First-principles data

PBEsol ΔSCF on r²SCAN+rVV10 geometries gives a surface Ga atom (bonded to 3 O, and to N of the adsorbate; 1.1 Å below the adsorbate-free surface's top heavy atom) beside intact adsorbed SiH(NMe2)3 on clean a-InGaZnO4 slab (coverage 0.86 × 10¹⁴ cm⁻²) (remark: its lab check passed, but had no case like this; one small patch, and a learned potential made the glass; at best metastable, as a reacted form is lower; a bond of the surface opens) a ΔE_B(Ga 2p3/2) relative to the substrate line of 0.57 eV.

PBEsol ΔSCF on r²SCAN+rVV10 geometries predicts that a surface Ga atom (bonded to 3 O, and to O of the adsorbate; 0.1 Å below the adsorbate-free surface's top heavy atom; Ga-O 1.76 to 1.87 Å, Ga-adsorbate O 1.92 Å) beside reacted acetic acid (split into C2H3O2 (on Ga) and H (on O)) on clean β-Ga2O3(010) slab (coverage 0.73 × 10¹⁴ cm⁻²) (remark: its lab check passed, but had no case like this; the surface is metastable, as it has a lower form; other products may be lower) has a ΔE_B(Ga 2p3/2) relative to the substrate line of -0.05 eV.

PBEsol ΔSCF on r²SCAN+rVV10 geometries predicts that a Ga atom (in C2H6GaO3; bonded to 2 C, and to 2 O of the surface) of the adsorbed product of the step O-GaMe2* + O3 → O-GaMe(CH2-OOOH)* (earlier: GaMe3 binds at O-H and loses Me as CH4) on α-cristobalite SiO2(101) with 4.9 Q³ silanols/nm² (coverage 0.61 × 10¹⁴ cm⁻²) (remark: not checked against measurements; the product may have lower forms) has a Ga 2p3/2 CLS (ref. Ga bound to 3 C in GaMe3 gas) of 0.09 eV.

HSE06 ΔSCF on r²SCAN+rVV10 geometries predicts that a surface Ga atom (bonded to 3 N, and to In of the adsorbate; 0.1 Å above the adsorbate-free surface's top heavy atom) beside reacted InMe3 (split into CH3In (on Ga and N), CH3 (on N) and CH3 (on Ga)) on GaN(10-10) (clean surface) (coverage 1.01 × 10¹⁴ cm⁻²) (remark: its lab check passed, but had no case like this; other products may be lower) has a ΔE_B(Ga 2p3/2) relative to the substrate line of 0.25 eV.